Simulation summary

compound; system; theory; remark; nuclear quadrupole coupling constant C_Q of ⁶⁷Zn [MHz]
amorphous Ga-Zn mixed oxide with a molar Ga-to-Zn ratio of 1:2; "Zn atom (bonded to 5 O; to 4 O without the defect; 3.59 Å from the defect) at interstitial H (charge -1; as H on metal; nearest metals Ga at 1.6 Å, Zn at 1.7 Å, Zn at 2.8 Å, Ga at 3.1 Å and Zn at 3.4 Å)"; LAK on r2SCAN geometries; "such values missed their lab check; a learned potential made the glass; usually not the lowest form at this charge; includes a lasting rearrangement of the glass; the sign means little, as η is near 1"; -21.5
amorphous Ga-Zn mixed oxide with a molar Ga-to-Zn ratio of 1:1; "Zn atom (bonded to 4 O; 3.86 Å from the defect) at an O vacancy (charge 0; the missing O was bonded to 2 Ga and 1 Zn; nearest metals Ga at 1.5 Å, Ga at 1.6 Å, Zn at 2.3 Å, Zn at 3.3 Å and Ga at 3.6 Å)"; HSE06 on r2SCAN geometries; "such values missed their lab check; a learned potential made the glass"; -20.1